[HSE06] Rb2SeCl6 (Fm-3m, cubic): calculated band gap = 3.22 eV
[r2SCAN] K3NiO3 (C2/m, monoclinic): largest atomic moment = 1.78 μB, magnetisation = 0.00 T, lead of parallel spins over the best other order = -3 meV per magnetic atom
[r2SCAN] NaCaPt2Cd (Pmmn, orthorhombic): density = 8.65 g/cm³, cohesive energy = 3.75 eV/atom, states at Fermi level = 0.28 per eV per atom
[r2SCAN] K2Au3 (R-3m), interstitial Na: binding energy of one added Na atom = -0.05 eV, voltage for one added Na atom = -0.05 V, volume that one added Na atom takes up = 9.9 Å³, change of the cell's net moment with one Na atom added = 0.00 μB, energy above rivals with one Na atom added = 66 meV per atom
[PBE] KAg4F4 (Cmmm, orthorhombic): volume = 16.6 Å³/atom
[r2SCAN with spin-orbit coupling, self-consistent] Ir2MnAl (R-3m, rhombohedral): self-consistent anisotropy constant K in r2SCAN = 13.76 MJ/m³, self-consistent anisotropy energy per magnetic atom in r2SCAN = 4.703 meV
[HSE06] CsTlHfO3 (Ama2): volume = 20.5 Å³/atom
[r2SCAN] YbAuSb (P6_3mc, hexagonal): density = 11.30 g/cm³, cohesive energy = 3.57 eV/atom, states at Fermi level = 0.15 per eV per atom
[r2SCAN] LaBiReO5 (C2/m, monoclinic): magnetic moment = 0.00 μB/atom
[r2SCAN] YPt4In4 (P6_3/mmc, hexagonal): magnetic moment = 0.00 μB/atom
[HSE06] Ti2SiO6 (C2, monoclinic): volume = 20.6 Å³/atom
[PET-MAD, harmonic (on a structure that the potential relaxed and DFT didn't)] AlSCl (Iba2, orthorhombic): lowest optical phonon at Γ (negative if imaginary) by a learned potential = 56 cm⁻¹, highest phonon at Γ without the LO shift by a learned potential = 570 cm⁻¹, lowest phonon among the waves that double the cell (negative if imaginary) by a learned potential = 21 cm⁻¹, most imaginary phonon (negative, or 0 if there is none) by a learned potential = 0 cm⁻¹, top of the phonon spectrum by a learned potential = 589 cm⁻¹, mean phonon frequency by a learned potential = 253 cm⁻¹